First-principles data

LaNiIr2Al4 in R-3m | r2SCAN | C11 255 GPa | C12 97.0 GPa | C13 63.4 GPa | C33 161 GPa | C44 59.7 GPa | C14 -26.4 GPa
C12H8O3 in P-1 | r2SCAN+rVV10 | C11 32.5 GPa | C12 5.9 GPa | C13 13.2 GPa | C22 18.4 GPa | C23 9.9 GPa | C33 23.5 GPa
MgZn2-type CeOs2 | r2SCAN | C11 278 GPa | C12 230 GPa | C13 177 GPa | C33 253 GPa | C44 21.0 GPa
silinaite (NaLiSi2O5·2H2O) | r2SCAN | C44 42.5 GPa | C55 40.1 GPa | C66 47.1 GPa | C15 3.6 GPa | C25 -10.3 GPa | C35 -7.4 GPa
ordered Rb0.5K0.5AlSi in P4mm | r2SCAN | C11 70.1 GPa | C12 18.6 GPa | C13 10.3 GPa | C33 18.4 GPa | C44 11.6 GPa | C66 31.8 GPa
Mg3RhSn3 in P6_3/mmc | r2SCAN | C11 89.3 GPa | C12 47.0 GPa | C13 38.8 GPa | C33 110 GPa | C44 26.9 GPa
KAu(IO3)4 in C2 | r2SCAN | C44 14.2 GPa | C55 21.7 GPa | C66 13.7 GPa | C15 -1.2 GPa | C25 -5.5 GPa | C35 8.1 GPa
ThPd in Pnma | r2SCAN | C11 121 GPa | C12 91.4 GPa | C13 91.4 GPa | C22 133 GPa | C23 103 GPa | C33 132 GPa
Y2NiCu3 in Pmm2 | r2SCAN | C11 100 GPa | C12 68.2 GPa | C13 69.2 GPa | C22 137 GPa | C23 109 GPa | C33 137 GPa
La2YSb3 in P-3m1 | r2SCAN+rVV10 | C11 104 GPa | C12 30.6 GPa | C13 44.5 GPa | C33 90.6 GPa | C44 50.3 GPa | C14 19.5 GPa
Am6ZrO12 in R-3 | r2SCAN | C11 245 GPa | C12 124 GPa | C13 106 GPa | C33 265 GPa | C44 65.1 GPa | C14 -2.5 GPa
ordered SnSe1.5S0.5 in Pmn2_1 | r2SCAN+rVV10 | C44 9.9 GPa | C55 9.7 GPa | C66 42.2 GPa
kröhnkite-type Na2Mn(SO4)2·2H2O | r2SCAN+U | C44 17.9 GPa | C55 35.3 GPa | C66 16.9 GPa | C15 -6.9 GPa | C25 0.4 GPa | C35 -7.1 GPa
Sn4Sb3Se in Cmmm | r2SCAN+rVV10 | C11 101 GPa | C12 23.5 GPa | C13 56.1 GPa | C22 129 GPa | C23 22.5 GPa | C33 103 GPa
RuRhGa2 in P4/mmm | r2SCAN | C11 359 GPa | C12 151 GPa | C13 154 GPa | C33 352 GPa | C44 108 GPa | C66 107 GPa
Y3Mg2In4 in C2/m | r2SCAN | C11 118 GPa | C12 36.5 GPa | C13 21.0 GPa | C22 122 GPa | C23 35.1 GPa | C33 118 GPa